Relaxed structures from a DFT study of a Si vacancy near the interface of SiO2 on relaxed Si0.25Ge0.75(001)

They can include metastable forms and reference structures, such as a clean host or a free molecule. Learned potentials proposed many of the starting structures, and made any amorphous part.

A periodic cell (Ge70H4O72Si65), relaxed in r2SCAN:
211
Lattice="11.2212 0 0 0 11.2212 0 0.0683 0.5976 30.4881" pbc="T T T"
O 10.563 5.576 0.117
O 11.134 0.326 0.347
O 3.568 11.122 0.444
Ge 6.667 1.177 0.511
Ge 1.666 7.425 0.49
O 5.365 9.297 0.463
Si 4.79 4.816 0.706
Si 6.677 6.375 0.72
Si 0.967 1.492 0.816
Si 10.08 10.378 0.815
Si 9.634 4.494 0.9
Si 5.875 8.364 1.715
Si 2.752 0.374 1.821
Ge 5.657 2.937 1.933
Ge 2.9 5.809 1.867
Ge 8.338 0.182 2.029
Ge 0.087 8.647 1.957
Ge 11.043 3.034 2.116
Ge 8.298 5.745 2.326
Ge 4.16 1.601 3.33
Ge 1.447 4.405 3.332
Ge 4.288 7.258 3.284
Ge 7.037 9.815 3.318
Ge 1.564 10.025 3.316
Ge 9.846 7.273 3.417
Ge 9.696 1.592 3.519
Ge 6.997 4.192 3.593
Si 2.894 8.614 4.741
Ge 5.571 11.297 4.683
Ge 0.017 0.129 4.751
Si 2.811 3.001 4.756
Ge 5.551 5.742 4.796
Ge 0.012 5.781 4.77
Si 8.46 8.608 4.825
Si 8.418 2.932 4.989
Ge 1.416 1.591 6.133
Ge 1.448 7.216 6.119
Ge 7.046 7.165 6.149
Si 4.209 9.966 6.15
Ge 6.974 1.477 6.185
Si 4.156 4.358 6.174
Si 9.841 4.378 6.196
Si 9.83 9.975 6.177
Ge 5.563 2.945 7.548
Ge 5.602 8.586 7.541
Ge 2.822 11.367 7.54
Ge 11.226 2.98 7.566
Ge 2.792 5.763 7.56
Ge 8.438 5.75 7.582
Ge 11.221 8.579 7.559
Ge 8.432 11.34 7.588
Ge 4.172 1.571 9.008
Ge 9.812 1.582 8.989
Ge 1.416 4.348 9.005
Ge 7.02 4.315 8.978
Ge 4.19 7.183 8.973
Ge 9.806 7.182 9.014
Ge 7.014 9.945 9.004
Ge 1.424 9.962 8.988
Si 2.809 2.976 10.41
Si 8.439 2.967 10.396
Ge 5.564 5.718 10.361
Ge 11.197 5.721 10.416
Si 2.821 8.576 10.392
Si 8.389 8.57 10.393
Ge 5.593 11.373 10.415
Ge 11.217 11.371 10.388
Ge 6.965 7.147 11.743
Si 9.773 9.97 11.7
Ge 1.421 1.587 11.798
Ge 7.041 1.59 11.797
Si 4.179 4.344 11.778
Si 9.803 4.322 11.796
Ge 1.441 7.129 11.77
Si 4.179 9.965 11.762
Ge 11.134 8.55 13.042
Ge 8.403 5.756 13.145
Ge 5.625 3.04 13.19
Ge 11.195 2.955 13.234
Ge 2.814 5.696 13.241
Ge 5.534 8.553 13.17
Ge 8.437 11.323 13.185
Ge 2.836 11.361 13.191
Ge 1.289 9.934 14.446
Ge 9.646 7.312 14.527
Ge 7.175 9.72 14.54
Ge 4.324 1.55 14.59
Ge 9.801 1.528 14.66
Ge 1.388 4.321 14.712
Ge 6.993 4.474 14.678
Ge 4.13 7.182 14.681
Si 2.554 8.552 15.927
Si 8.383 2.98 15.967
Ge 11.08 11.138 16.045
Ge 5.796 11.207 16.014
Si 2.872 2.858 16.079
Ge 11.066 5.85 16.07
Ge 5.755 6.076 16.163
Ge 3.707 10.309 17.027
Si 1.927 0.779 17.148
Si 7.215 1.491 17.342
Si 0.695 7.774 17.263
Si 9.905 9.177 17.254
Si 4.358 4.356 17.378
Ge 9.821 4.213 17.465
Si 7.539 7.741 17.497
H 10.893 3.22 17.937
O 8.444 0.895 18.296
Si 5.552 2.639 18.526
O 3.394 5.099 18.529
O 7.821 6.463 18.479
O 6.739 8.819 18.472
H 3.904 9.954 18.501
O 1.836 0.768 18.817
O 9.767 9.864 18.763
O 4.349 1.574 18.894
O 0.991 7.691 18.898
Si 8.888 5.521 19.245
Si 9.01 11.126 19.448
O 0.964 5.212 19.641
Si 2.942 1.566 19.695
O 2.326 3.038 19.813
Si 2.453 4.62 19.76
O 9.992 6.531 19.884
O 6.152 3.132 19.953
Si 0.372 6.674 19.998
Si 6.723 9.3 20.021
O 7.703 10.571 20.242
O 10.055 0.662 20.451
O 8.128 4.778 20.472
O 5.221 9.715 20.495
Si 6.692 4.238 20.983
O 5.612 5.439 21.05
O 7.204 8.094 21.014
O 3.231 0.998 21.166
O 3.026 5.099 21.184
O 3.989 7.515 21.266
O 0.759 7.148 21.487
Si 4.251 5.984 21.715
Si 4.437 8.997 21.731
Si 10.605 11.499 21.939
O 10.083 9.985 22.144
O 3.143 9.833 22.198
O 0.99 11.483 22.197
O 6.857 3.498 22.396
Si 2.598 11.357 22.369
Si 6.969 8.031 22.62
O 5.552 8.795 22.92
O 9.936 1.269 23.02
Si 0.551 6.918 23.069
O 6.942 6.51 23.152
O 4.256 5.853 23.327
O 11.072 5.499 23.39
O 8.167 8.73 23.404
Si 9.698 9.176 23.477
O 10.771 8.011 23.683
O 3.145 0.658 23.8
O 1.963 7.029 23.831
Si 6.598 3.07 23.925
O 5.212 2.271 24.1
Si 9.354 1.977 24.349
O 7.742 2.016 24.357
O 9.859 3.488 24.351
Si 3.239 6.317 24.503
Si 10.17 5.02 24.645
Si 7.218 5.955 24.656
O 6.622 4.449 24.799
O 8.82 5.888 24.835
O 9.747 10.112 24.756
Si 4.102 1.396 24.881
O 2.813 5.014 25.343
O 3.961 7.392 25.463
O 9.849 1.251 25.711
O 3.183 2.434 25.704
O 6.562 7.013 25.709
O 11.005 5.152 26.015
Si 10.272 10.94 25.995
O 4.778 11.59 25.956
O 0.663 10.816 26.125
Si 3.229 3.879 26.405
Si 5.226 7.603 26.45
O 5.255 9.168 26.882
O 4.675 4.192 27.052
Si 4.536 10.592 27.224
O 9.613 10.31 27.335
O 2.932 10.429 27.395
Si 1.457 11.039 27.524
O 2.208 3.863 27.634
Si 10.748 5.08 27.6
O 5.045 6.713 27.792
O 1.373 1.388 27.854
O 9.241 5.582 27.945
O 10.961 3.558 28.158
Si 5.256 5.156 28.206
O 6.815 4.744 28.333
O 0.591 6.096 28.292
Si 1.203 2.884 28.408
Si 10.312 9.761 28.686
O 0.653 10.232 28.679
O 5.061 11.182 28.66
O 10.345 8.162 28.865
Si 8.081 5.426 29.059
Si 0.177 7.088 29.51
O 4.524 4.956 29.637
O 7.539 6.825 29.729
H 7.418 2.324 29.753
O 9.494 10.401 29.919
O 1.573 2.872 29.974
O 8.678 4.473 30.247
Si 5.098 11.344 30.296
H 2.742 9.044 30.454

A periodic cell (Ge70H4O72Si65, charge +3, net moment 1 μB), relaxed in r2SCAN:
211
Lattice="11.2212 0 0 0 11.2212 0 0.0683 0.5976 30.4881" pbc="T T T"
O 10.579 5.582 0.037
O 11.165 0.341 0.372
Ge 1.663 7.423 0.384
O 5.404 9.308 0.449
O 3.602 11.127 0.449
Ge 6.69 1.182 0.469
Si 4.802 4.828 0.697
Si 6.711 6.38 0.694
Si 1.007 1.504 0.813
Si 9.669 4.512 0.843
Si 10.101 10.39 0.789
Si 5.912 8.385 1.699
Si 2.8 0.381 1.822
Ge 2.906 5.847 1.835
Ge 5.695 2.949 1.917
Ge 0.126 8.647 1.92
Ge 8.359 0.216 2.014
Ge 11.079 3.073 2.104
Ge 8.352 5.772 2.303
Ge 4.303 7.291 3.249
Ge 4.202 1.632 3.321
Ge 1.484 4.441 3.312
Ge 7.079 9.845 3.305
Ge 1.594 10.033 3.284
Ge 9.887 7.303 3.397
Ge 9.726 1.629 3.488
Ge 7.042 4.221 3.557
Ge 5.619 0.113 4.692
Ge 0.065 0.166 4.732
Si 2.939 8.647 4.741
Si 2.86 3.043 4.756
Ge 0.058 5.817 4.777
Ge 5.589 5.792 4.772
Si 8.502 8.65 4.829
Si 8.458 2.975 4.987
Ge 1.459 1.631 6.12
Ge 7.083 7.202 6.134
Ge 1.503 7.256 6.116
Si 4.254 10.002 6.145
Ge 7.024 1.522 6.183
Si 4.21 4.404 6.162
Si 9.884 4.417 6.193
Si 9.887 10.029 6.167
Ge 2.871 0.191 7.544
Ge 8.499 0.185 7.603
Ge 0.061 3.024 7.577
Ge 5.621 3.002 7.56
Ge 2.859 5.813 7.578
Ge 8.484 5.806 7.584
Ge 0.056 8.629 7.563
Ge 5.658 8.628 7.552
Ge 4.224 1.622 9.002
Ge 9.866 1.658 9.028
Ge 1.465 4.406 9.01
Ge 7.075 4.378 8.991
Ge 4.25 7.24 8.995
Ge 9.858 7.239 9.007
Ge 1.476 10.016 8.996
Ge 7.09 9.994 8.989
Si 2.873 3.036 10.413
Ge 5.646 5.787 10.401
Ge 11.241 5.79 10.423
Si 2.864 8.622 10.411
Si 8.466 8.638 10.405
Ge 0.053 11.421 10.417
Ge 5.675 11.42 10.394
Si 8.507 3.079 10.451
Si 4.25 10.034 11.731
Si 9.851 10.002 11.745
Ge 1.472 1.665 11.795
Ge 7.091 1.66 11.782
Si 4.237 4.409 11.783
Ge 1.457 7.195 11.79
Ge 7.073 7.228 11.779
Si 9.841 4.479 11.884
Ge 11.206 8.605 13.141
Ge 2.946 11.454 13.14
Ge 0.029 3.052 13.23
Ge 5.695 3.105 13.189
Ge 2.827 5.733 13.221
Ge 5.585 8.584 13.157
Ge 8.536 11.417 13.182
Ge 8.506 5.982 13.329
Ge 1.467 10.016 14.405
Ge 6.988 10.057 14.443
Ge 4.35 1.655 14.576
Ge 4.128 7.241 14.626
Ge 9.863 1.643 14.66
Ge 1.439 4.367 14.74
Ge 7.101 4.497 14.686
Ge 9.844 7.492 14.89
Si 2.692 8.632 15.938
Ge 0.09 11.335 15.931
Si 8.461 3.048 16.039
Ge 5.772 11.373 16.031
Si 2.848 2.848 16.065
Ge 5.455 5.789 16.05
Ge 11.241 5.841 16.183
Si 10.393 9.341 16.877
Ge 3.791 10.383 17.073
Si 2.027 0.827 17.166
Si 7.226 1.559 17.346
Si 0.933 7.783 17.314
Si 4.215 4.228 17.437
Ge 9.943 4.212 17.553
Si 6.573 7.053 17.778
H 10.96 3.163 18.016
O 8.452 0.875 18.221
O 9.568 9.698 18.256
O 7.769 6.24 18.394
O 3.288 5.08 18.522
H 4.02 10.035 18.538
Si 5.559 2.642 18.589
O 6.319 8.42 18.559
O 1.866 0.78 18.814
O 1.066 7.747 18.962
O 4.371 1.612 19.059
Si 8.985 10.915 19.193
Si 8.934 5.498 19.306
O 0.89 5.251 19.673
Si 2.909 1.58 19.772
O 2.246 3.038 19.827
Si 2.365 4.622 19.793
O 9.962 6.66 19.779
O 6.319 3.217 19.886
O 7.66 10.319 19.907
Si 0.346 6.741 20.024
Si 6.598 9.134 20.04
O 10.067 11.504 20.257
O 8.169 4.884 20.591
O 5.185 9.702 20.579
Si 6.714 4.286 21.022
O 5.574 5.438 20.999
O 7.14 8.006 21.067
O 3.126 0.987 21.233
O 2.989 5.094 21.186
O 3.959 7.497 21.273
O 0.682 7.18 21.523
Si 4.223 5.965 21.723
Si 4.384 8.965 21.807
Si 10.518 11.301 21.83
O 9.993 9.805 22.122
O 3.092 9.8 22.247
O 0.891 11.346 22.165
O 6.787 3.494 22.398
Si 2.496 11.306 22.414
Si 6.915 7.951 22.69
O 9.781 1.144 22.799
O 5.505 8.729 22.978
Si 0.532 6.894 23.112
O 6.887 6.417 23.175
O 4.239 5.81 23.324
O 11.096 5.452 23.389
O 8.116 8.635 23.476
Si 9.651 9.084 23.521
O 3.024 0.632 23.839
O 1.969 7.021 23.818
O 10.736 7.942 23.774
Si 6.544 3.003 23.919
O 5.149 2.212 24.058
O 9.792 3.419 24.066
Si 9.305 1.9 24.159
O 7.693 1.927 24.275
Si 3.229 6.292 24.506
Si 10.136 4.894 24.568
Si 7.196 5.862 24.68
O 9.734 10.088 24.739
O 6.591 4.359 24.827
O 8.803 5.783 24.804
Si 4.043 1.362 24.877
O 2.783 4.993 25.336
O 9.896 1.259 25.529
O 3.97 7.355 25.46
O 3.165 2.415 25.722
O 6.561 6.937 25.729
Si 10.282 10.966 25.937
O 4.748 11.554 25.927
O 10.926 4.888 25.973
O 0.669 10.826 26.102
Si 3.201 3.866 26.404
Si 5.23 7.57 26.452
O 5.259 9.142 26.868
O 4.642 4.187 27.061
Si 4.529 10.561 27.2
O 9.611 10.405 27.309
O 2.927 10.403 27.396
Si 1.458 11.031 27.505
O 2.173 3.867 27.629
Si 10.706 5 27.559
O 5.035 6.706 27.811
O 1.376 1.375 27.867
O 9.206 5.527 27.908
O 10.95 3.537 28.247
Si 5.226 5.146 28.211
O 0.525 6.106 28.16
Si 1.206 2.87 28.42
O 6.779 4.714 28.366
Si 10.296 9.794 28.639
O 5.062 11.167 28.636
O 0.646 10.224 28.659
O 10.304 8.187 28.802
Si 8.064 5.404 29.037
Si 0.145 7.094 29.388
H 7.456 2.348 29.731
O 4.497 4.959 29.651
O 7.552 6.82 29.707
O 9.505 10.421 29.904
O 1.629 2.862 29.98
O 8.673 4.478 30.25
Si 5.116 11.342 30.26
H 2.757 9.047 30.394

A periodic cell (Ge70H4O72Si65, charge +4), relaxed in r2SCAN:
211
Lattice="11.2212 0 0 0 11.2212 0 0.0683 0.5976 30.4881" pbc="T T T"
O 10.589 5.585 0.031
O 11.168 0.346 0.382
Ge 6.691 1.177 0.45
Ge 1.665 7.426 0.356
O 5.405 9.305 0.444
O 3.605 11.128 0.447
Si 4.803 4.825 0.684
Si 6.72 6.376 0.679
Si 1.01 1.512 0.809
Si 9.678 4.51 0.821
Si 10.102 10.393 0.778
Si 5.916 8.386 1.691
Si 2.809 0.377 1.82
Ge 2.901 5.849 1.823
Ge 5.7 2.946 1.912
Ge 0.131 8.641 1.912
Ge 8.356 0.223 2.011
Ge 11.077 3.08 2.11
Ge 8.36 5.769 2.294
Ge 4.298 7.292 3.233
Ge 4.205 1.637 3.314
Ge 1.488 4.446 3.304
Ge 7.084 9.845 3.294
Ge 1.591 10.033 3.271
Ge 9.889 7.301 3.383
Ge 9.723 1.633 3.478
Ge 7.045 4.224 3.542
Ge 5.622 0.115 4.694
Ge 0.068 0.168 4.733
Si 2.939 8.648 4.739
Si 2.863 3.046 4.757
Ge 0.058 5.821 4.781
Ge 5.588 5.803 4.769
Si 8.5 8.649 4.828
Si 8.453 2.979 4.99
Ge 1.463 1.632 6.117
Ge 7.085 7.204 6.129
Ge 1.506 7.259 6.112
Si 4.255 10.003 6.14
Ge 7.024 1.523 6.181
Si 4.215 4.406 6.155
Si 9.884 4.417 6.19
Si 9.887 10.028 6.159
Ge 2.873 0.193 7.548
Ge 8.5 0.183 7.607
Ge 0.062 3.024 7.582
Ge 5.62 3.006 7.567
Ge 2.862 5.817 7.582
Ge 8.484 5.81 7.588
Ge 0.056 8.633 7.567
Ge 5.659 8.629 7.556
Ge 4.227 1.621 9.006
Ge 9.866 1.656 9.027
Ge 1.468 4.407 9.011
Ge 7.078 4.38 8.992
Ge 4.254 7.24 8.995
Ge 9.859 7.242 9.008
Ge 1.479 10.016 8.996
Ge 7.088 9.996 8.99
Si 2.873 3.038 10.416
Ge 5.647 5.79 10.408
Ge 11.243 5.792 10.426
Si 2.861 8.62 10.413
Si 8.464 8.64 10.406
Ge 0.055 11.423 10.424
Ge 5.676 11.422 10.399
Si 8.511 3.085 10.452
Si 4.25 10.03 11.732
Si 9.856 9.995 11.746
Ge 1.475 1.665 11.8
Ge 7.094 1.666 11.784
Si 4.24 4.407 11.789
Ge 1.46 7.195 11.794
Ge 7.082 7.224 11.782
Si 9.843 4.48 11.888
Ge 11.207 8.6 13.148
Ge 2.945 11.451 13.144
Ge 0.032 3.055 13.234
Ge 5.7 3.109 13.197
Ge 2.829 5.732 13.227
Ge 5.574 8.564 13.155
Ge 8.561 11.437 13.174
Ge 8.511 5.981 13.336
Ge 1.468 10.014 14.408
Ge 6.918 10.143 14.373
Ge 4.349 1.655 14.577
Ge 4.126 7.233 14.642
Ge 9.873 1.652 14.676
Ge 1.441 4.367 14.749
Ge 7.104 4.501 14.694
Ge 9.847 7.483 14.895
Si 2.69 8.632 15.943
Ge 0.093 11.333 15.937
Si 8.465 3.056 16.049
Si 2.849 2.845 16.073
Ge 5.459 5.785 16.066
Ge 5.768 11.381 16.054
Ge 11.241 5.836 16.192
Si 10.394 9.34 16.886
Ge 3.788 10.378 17.081
Si 2.03 0.826 17.173
Si 0.933 7.778 17.32
Si 7.236 1.565 17.357
Si 4.215 4.223 17.445
Ge 9.948 4.21 17.572
Si 6.565 7.036 17.81
H 10.969 3.156 18.016
O 8.465 0.874 18.214
O 9.564 9.694 18.257
O 7.762 6.217 18.412
O 3.287 5.084 18.518
H 4.034 10.033 18.543
Si 5.562 2.641 18.601
O 6.321 8.414 18.568
O 1.871 0.776 18.817
O 1.065 7.751 18.964
O 4.376 1.609 19.07
Si 8.985 10.914 19.197
Si 8.938 5.495 19.328
O 0.892 5.255 19.672
Si 2.909 1.581 19.78
O 2.247 3.039 19.812
Si 2.367 4.624 19.793
O 9.965 6.663 19.781
O 6.333 3.23 19.881
O 7.649 10.329 19.896
Si 0.349 6.744 20.03
Si 6.597 9.138 20.049
O 10.068 11.499 20.256
O 8.18 4.881 20.614
O 5.181 9.702 20.581
Si 6.716 4.291 21.032
O 5.58 5.447 20.995
O 7.149 8.017 21.076
O 3.117 0.99 21.24
O 2.997 5.087 21.184
O 3.955 7.497 21.267
O 0.687 7.182 21.526
Si 4.226 5.967 21.721
Si 4.379 8.963 21.808
Si 10.512 11.294 21.833
O 9.982 9.798 22.119
O 3.087 9.798 22.247
O 0.884 11.339 22.169
O 6.767 3.49 22.401
Si 2.488 11.302 22.418
Si 6.915 7.955 22.698
O 9.769 1.138 22.795
O 5.498 8.724 22.98
Si 0.53 6.892 23.115
O 6.891 6.418 23.175
O 4.242 5.814 23.322
O 11.094 5.448 23.383
O 8.108 8.643 23.493
Si 9.647 9.082 23.523
O 3.014 0.628 23.842
O 1.966 7.017 23.824
O 10.729 7.936 23.773
Si 6.534 3.001 23.924
O 9.775 3.419 24.048
O 5.135 2.218 24.067
Si 9.293 1.899 24.152
O 7.681 1.921 24.274
Si 3.229 6.286 24.504
Si 10.132 4.888 24.557
Si 7.198 5.86 24.681
O 9.749 10.09 24.737
O 6.59 4.358 24.83
O 8.805 5.781 24.809
Si 4.034 1.357 24.878
O 2.787 4.98 25.327
O 9.89 1.267 25.524
O 3.966 7.346 25.465
O 3.153 2.398 25.736
O 6.561 6.933 25.732
Si 10.284 10.977 25.931
O 4.744 11.544 25.922
O 10.926 4.866 25.962
O 0.67 10.843 26.108
Si 3.198 3.858 26.399
Si 5.228 7.564 26.451
O 5.256 9.133 26.874
O 4.64 4.175 27.058
Si 4.526 10.554 27.193
O 9.609 10.415 27.305
O 2.925 10.401 27.405
Si 10.706 4.993 27.544
Si 1.458 11.035 27.511
O 2.172 3.873 27.628
O 5.036 6.698 27.813
O 1.381 1.374 27.894
O 9.207 5.524 27.897
O 0.52 6.109 28.143
Si 5.224 5.138 28.201
O 10.951 3.54 28.255
Si 1.208 2.876 28.421
O 6.776 4.703 28.366
Si 10.292 9.798 28.628
O 5.064 11.165 28.63
O 0.643 10.222 28.663
O 10.294 8.191 28.8
Si 8.064 5.399 29.02
Si 0.139 7.096 29.366
O 4.496 4.95 29.647
H 7.462 2.354 29.721
O 7.557 6.816 29.697
O 9.504 10.424 29.901
O 1.629 2.88 29.988
O 8.676 4.477 30.24
Si 5.115 11.337 30.246
H 2.766 9.05 30.385

A periodic cell (Ge70H4O72Si65, charge -1, net moment 1 μB), relaxed in r2SCAN:
211
Lattice="11.2212 0 0 0 11.2212 0 0.0683 0.5976 30.4881" pbc="T T T"
H 2.688 8.432 0.042
O 10.557 5.585 0.176
O 11.145 0.282 0.363
O 3.567 11.084 0.449
Ge 6.669 1.128 0.516
O 5.37 9.261 0.463
Ge 1.692 7.404 0.575
Si 4.805 4.811 0.706
Si 0.973 1.469 0.782
Si 6.69 6.361 0.77
Si 10.093 10.336 0.84
Si 9.632 4.474 0.927
Si 5.868 8.343 1.74
Si 2.748 0.346 1.822
Ge 5.646 2.895 1.922
Ge 2.916 5.76 1.915
Ge 8.336 0.129 2.048
Ge 0.082 8.609 2.012
Ge 11.049 2.992 2.115
Ge 8.293 5.695 2.374
Ge 4.159 1.554 3.345
Ge 4.296 7.214 3.324
Ge 1.566 9.996 3.347
Ge 1.446 4.348 3.368
Ge 7.034 9.768 3.357
Ge 9.704 1.542 3.531
Ge 9.847 7.216 3.466
Ge 6.979 4.127 3.613
Ge 5.561 11.245 4.722
Si 2.803 2.931 4.793
Ge 5.542 5.673 4.833
Ge 11.23 5.716 4.819
Si 2.886 8.563 4.773
Ge 11.229 11.295 4.789
Si 8.448 8.537 4.872
Si 8.408 2.865 5.008
Ge 6.974 1.411 6.229
Ge 1.41 1.517 6.182
Si 4.147 4.282 6.218
Si 9.826 4.298 6.236
Ge 7.036 7.074 6.194
Ge 1.449 7.154 6.165
Si 4.201 9.896 6.193
Si 9.827 9.905 6.219
Ge 5.552 2.864 7.604
Ge 11.202 2.892 7.612
Ge 2.782 5.686 7.609
Ge 8.418 5.652 7.638
Ge 5.595 8.498 7.577
Ge 11.211 8.503 7.614
Ge 2.806 11.279 7.598
Ge 8.42 11.253 7.634
Ge 1.389 4.267 9.043
Ge 4.193 7.094 9.027
Ge 7.007 9.842 9.047
Ge 4.172 1.466 9.065
Ge 9.799 1.479 9.052
Ge 7.011 4.204 9.065
Ge 9.78 7.096 9.055
Ge 1.415 9.87 9.071
Si 2.79 2.885 10.428
Ge 5.568 5.642 10.438
Ge 11.149 5.625 10.45
Si 8.407 2.809 10.487
Si 2.828 8.472 10.458
Si 8.372 8.471 10.452
Ge 5.587 11.239 10.47
Ge 11.182 11.267 10.481
Ge 1.419 1.499 11.842
Si 4.166 4.227 11.8
Si 9.752 4.218 11.84
Ge 1.411 7.017 11.789
Si 9.736 9.84 11.81
Ge 7.039 1.371 11.919
Ge 6.974 7.07 11.851
Si 4.21 9.829 11.86
Ge 11.14 8.431 13.104
Ge 5.607 2.9 13.185
Ge 2.777 5.578 13.232
Ge 8.353 5.609 13.237
Ge 2.848 11.27 13.214
Ge 11.164 2.869 13.256
Ge 5.515 8.398 13.334
Ge 8.393 11.074 13.41
Ge 1.314 9.849 14.469
Ge 4.29 1.477 14.634
Ge 9.787 7.04 14.578
Ge 9.773 1.453 14.689
Ge 1.39 4.2 14.735
Ge 6.848 4.348 14.717
Ge 4.082 6.955 14.735
Ge 7.03 9.513 14.962
Si 8.347 2.93 15.948
Si 2.615 8.473 15.922
Ge 11.186 11.18 16.035
Si 2.79 2.717 16.094
Ge 11.212 5.763 16.118
Ge 5.711 11.248 16.11
Ge 5.64 5.88 16.285
Ge 3.683 10.243 17.086
Si 1.943 0.717 17.202
Si 8 8.472 17.188
Si 4.189 4.244 17.274
Si 0.793 7.776 17.286
Si 7.214 1.506 17.403
Ge 9.744 4.255 17.39
Si 10.206 9.43 17.367
O 8.127 6.96 17.861
H 10.644 3.264 18.14
O 7.015 9.204 18.329
O 8.447 0.932 18.382
O 3.234 5.042 18.427
Si 5.481 2.66 18.473
H 3.837 9.833 18.549
O 1.833 0.756 18.879
O 4.339 1.543 18.889
Si 8.777 5.844 18.867
O 1.088 7.625 18.919
O 10.049 10.083 18.902
Si 9.125 11.251 19.547
O 0.818 5.152 19.636
Si 2.951 1.59 19.71
Si 2.341 4.624 19.705
O 9.925 6.658 19.705
O 2.3 3.043 19.857
O 6.027 3.247 19.897
Si 0.297 6.654 19.945
Si 6.851 9.427 19.923
O 7.838 5.167 20.023
O 5.319 9.792 20.366
O 7.867 10.611 20.372
O 10.09 0.867 20.573
Si 6.611 4.44 20.787
O 7.222 8.098 20.812
O 5.489 5.573 20.982
O 2.907 5.221 21.096
O 3.901 7.638 21.108
O 3.337 1.107 21.194
O 0.622 7.112 21.458
Si 4.126 6.118 21.608
Si 4.478 9.073 21.57
Si 10.715 11.638 22.008
O 3.226 9.923 22.112
O 6.954 3.717 22.207
O 10.226 10.114 22.202
O 1.1 11.606 22.2
Si 7.004 8.051 22.424
Si 2.699 11.437 22.36
O 5.58 8.779 22.748
O 7.036 6.554 23.018
Si 0.464 6.92 23.041
O 10.123 1.375 23.16
O 4.178 6.013 23.227
O 8.167 8.839 23.169
O 11.014 5.491 23.402
Si 9.685 9.237 23.426
Si 6.635 3.193 23.707
O 10.682 8.012 23.654
O 3.244 0.664 23.816
O 1.873 7.075 23.806
O 5.294 2.307 23.915
O 7.809 2.184 24.16
Si 9.388 2.047 24.423
Si 3.187 6.405 24.446
Si 7.197 6.018 24.541
O 6.552 4.531 24.641
O 9.975 3.509 24.657
Si 10.173 5.088 24.72
Si 4.227 1.477 24.812
O 8.777 5.89 24.844
O 9.61 10.067 24.777
O 2.822 5.085 25.297
O 3.906 7.468 25.426
O 3.314 2.539 25.609
O 6.512 7.09 25.558
O 9.651 1.199 25.781
O 4.895 11.718 25.944
O 11.031 5.408 26.047
O 0.567 10.836 26.05
Si 10.163 10.905 25.997
Si 3.278 3.958 26.353
Si 5.212 7.677 26.359
O 5.255 9.246 26.776
O 4.705 4.309 27.016
Si 4.547 10.667 27.15
O 2.929 10.526 27.209
O 9.591 10.236 27.355
Si 1.433 11.073 27.404
O 2.257 3.863 27.583
Si 10.788 5.162 27.617
O 1.348 1.423 27.725
O 5.105 6.81 27.728
O 9.284 5.647 27.991
O 10.986 3.601 28.055
Si 5.293 5.259 28.175
Si 1.212 2.901 28.33
O 6.845 4.816 28.312
O 0.661 6.075 28.393
O 0.689 10.258 28.597
O 5.013 11.158 28.646
Si 10.361 9.745 28.686
O 10.428 8.153 28.894
Si 8.107 5.462 29.081
O 4.553 5.061 29.603
Si 0.222 7.079 29.59
H 7.434 2.284 29.768
O 7.559 6.843 29.778
O 1.54 2.826 29.907
O 9.544 10.372 29.924
O 8.689 4.473 30.247
Si 5.09 11.304 30.288
